First-principles data

## MgFe2O4 (Imma)
PBE0 results
static k value: 14
observed: MgFe2O4 (spinel, Fd-3m): static permittivity = 8.5 (microwave ferrite material)